Calculated properties

According to LAK on r2SCAN geometries, a Zn atom (bonded to 5 O; to 4 O without the defect; 2.75 Å from the defect) at interstitial H (charge +1; as a hydroxyl; nearest metals Zn at 2.4 Å, Zn at 2.5 Å, Ga at 2.6 Å, Zn at 2.7 Å and Ga at 3.4 Å) in amorphous GaZnO_x (Ga/Zn = 1/2) (remark: such values missed their lab check; a learned potential made the glass; includes a lasting rearrangement of the glass) has a nuclear quadrupole coupling constant C_Q of ⁶⁷Zn of -7.0 MHz.
At the HSE06 on r2SCAN geometries level, a Zn atom (bonded to 4 O; 3.79 Å from the defect) at an O vacancy (charge 0; the missing O was bonded to 1 Ga and 2 Zn; nearest metals Ga at 1.5 Å, Zn at 1.5 Å, Zn at 1.8 Å, Ga at 3.1 Å and Zn at 3.2 Å) in amorphous GaZnO_x (Ga/Zn = 1/5) (remark: such values missed their lab check; a learned potential made the glass) shows a nuclear quadrupole coupling constant C_Q of ⁶⁷Zn of 22.8 MHz.